SiO2(101) (α-cristobalite, single SiOH: 4.9 nm⁻²), Cu atom (in C5H12CuNO; bonded to O and N, and to 2 O of the surface) of the adsorbed product of the step O-H* + Cu(dmap)2 → O-Cu(dmap)* + Hdmap (dmap = 1-dimethylamino-2-propoxo), coverage 0.61 × 10¹⁴ cm⁻² / r²SCAN+rVV10 (remark: the product may have lower forms) / bond length Cu-O 1.87 Å / bond length Cu-N 2.04 Å / shortest bond length Cu-O (to the surface) 1.84 Å / longest bond length Cu-O (to the surface) 2.24 Å / height above the adsorbate-free surface's top heavy atom 0.5 Å